Rb$_{3}$HgCl$_{5}$ in No. 140 | r2SCAN+rVV10 | mean Bader charge (Rb) 0.87 e | mean Bader charge (Hg) 0.85 e | mean Bader charge (Cl) -0.69 e